First-principles data

Zr$_5$NO$_2$, (110)-cut slab, ca. 10 Å thick, in the ordered crystal's own setting, outermost O sites occupied by C | DFT (PBEsol) | nearest-neighbor distance averaged over all atoms: 2.164 Å | thickness between the outermost atoms: 8.922 Å | nearest-neighbour distance from a substitution site to the rest of the slab: 2.089 Å
Rh7Al3 (C2/m), (110) surface, 7.8 Å film | r2SCAN meta-GGA | nearest-neighbor distance averaged over all atoms: 2.486 Å | film thickness (nucleus to nucleus): 6.591 Å | separation of the closest pair of atoms: 2.434 Å
(110)-oriented tetragonal RhAl$_4$Ge surface (I4$_1$/amd, no. 141), 6.3 Å thin film | r2SCAN meta-GGA | nearest-neighbor distance averaged over all atoms: 2.477 Å | film thickness (nucleus to nucleus): 4.521 Å | separation of the closest pair of atoms: 2.446 Å
(110)-oriented orthorhombic AuSn surface (Pnma, no. 62), 9.9 Å thin film | DFT (PBEsol) | nearest-neighbor distance averaged over all atoms: 2.778 Å | film thickness (nucleus to nucleus): 8.797 Å | separation of the closest pair of atoms: 2.767 Å
(001)-oriented tetragonal NdAsO$_4$ surface (I4$_1$/a, no. 88), 8.6 Å thin film | DFT (PBEsol) | nearest-neighbor distance averaged over all atoms: 1.820 Å | film thickness (nucleus to nucleus): 7.489 Å | separation of the closest pair of atoms: 1.691 Å
(11-20)-oriented hexagonal ZrCuSn surface (P6$_3$mc, no. 186), 4.4 Å thin film | r2SCAN meta-GGA | nearest-neighbor distance averaged over all atoms: 2.738 Å | film thickness (nucleus to nucleus): 2.901 Å | separation of the closest pair of atoms: 2.726 Å
(100)-oriented tetragonal Pd$_5$Au$_2$Sb surface (I4/mmm, no. 139), 4.1 Å thin film | r2SCAN meta-GGA | nearest-neighbor distance averaged over all atoms: 2.696 Å | film thickness (nucleus to nucleus): 2.472 Å | separation of the closest pair of atoms: 2.600 Å
(110)-oriented orthorhombic Cs$_2$Rh$_2$NiS$_4$ surface (Fmmm, no. 69), 7.6 Å thin film | DFT (PBEsol) | nearest-neighbor distance averaged over all atoms: 2.487 Å | film thickness (nucleus to nucleus): 6.283 Å | separation of the closest pair of atoms: 2.173 Å
(001)-oriented monoclinic SrTeO$_4$ surface (C2/c, no. 15), 4.1 Å thin film | DFT (PBEsol) | nearest-neighbor distance averaged over all atoms: 1.985 Å | film thickness (nucleus to nucleus): 2.526 Å | separation of the closest pair of atoms: 1.870 Å
Rh4PtGa5 (P4/mmm), (101) surface, 8.6 Å film | r2SCAN meta-GGA | nearest-neighbor distance averaged over all atoms: 2.512 Å | film thickness (nucleus to nucleus): 7.846 Å | separation of the closest pair of atoms: 2.427 Å
Ga4AlSb5 (I-4), (100) surface, 19.4 Å film | DFT (PBEsol) | nearest-neighbor distance averaged over all atoms: 2.660 Å | film thickness (nucleus to nucleus): 18.25 Å | separation of the closest pair of atoms: 2.622 Å
ZrTi3N4 (I4/mmm), (100) surface, 4.3 Å film | r2SCAN meta-GGA | nearest-neighbor distance averaged over all atoms: 2.072 Å | film thickness (nucleus to nucleus): 2.362 Å | separation of the closest pair of atoms: 2.053 Å